Calculated properties

| compound | space group | system | theory | result |
|---|---|---|---|---|
| TiZr₂S₃H₃I₃ | Cm | - | rVV10 | lowest zone-center optical phonon frequency (negative if imaginary) 96.66 cm-1 |
| FeSi₂ | P4/mmm | -1.6% biaxial strain in the (001) plane | HSE06 hybrid DFT | lowest zone-center optical phonon frequency (negative if imaginary) 239.8 cm-1 |
| CaHe₂SnF₆ | Fm3̄m | - | PET-MAD-S 1.6 (machine-learned potential) | lowest zone-center optical phonon frequency (negative if imaginary) 44.30 cm-1 |
| BaSiN₂ | I4̄2d | - | PET-MAD-S 1.6 (machine-learned potential) | lowest zone-center optical phonon frequency (negative if imaginary) 20.35 cm-1 |
| Ni2CuGa | P4/mmm | +6.75% shear strain between [110] and [001] | HSEsol | lowest zone-center optical phonon frequency (negative if imaginary) 151.6 cm-1 |
| SnMg₂S₃O | Cm | +1.8% shear strain between [001] and [010] | PET-OMAD-S (machine-learned potential) | lowest zone-center optical phonon frequency (negative if imaginary) 78.06 cm-1 |
| KTaO3 | Pm-3m | +2% uniaxial strain along [111] | DFT (PBEsol) | lowest zone-center optical phonon frequency (negative if imaginary) -48.36 cm-1 |
| Cu₅Si | R32 | - | r2SCAN meta-GGA | lowest zone-center optical phonon frequency (negative if imaginary) 107.4 cm-1 |
| Tl₂La₂SSe₃ | P3m1 | - | DFT (PBEsol) | lowest zone-center optical phonon frequency (negative if imaginary) 32.01 cm-1; average high-frequency dielectric constant 7.892; long-wavelength index of refraction (isotropic average) 2.809; birefringence Δn (ne − no) 0.049 |
| Zn₅TeSe₄ | Immm | - | DFT (PBEsol) | lowest zone-center optical phonon frequency (negative if imaginary) -46.68 cm-1 |
| TaSi | I4₁md | on the lattice of TaAs | HSE12s | lowest zone-center optical phonon frequency (negative if imaginary) 93.56 cm-1 |
| SnGeSTe | Cm | - | r2SCAN meta-GGA | lowest zone-center optical phonon frequency (negative if imaginary) 23.87 cm-1 |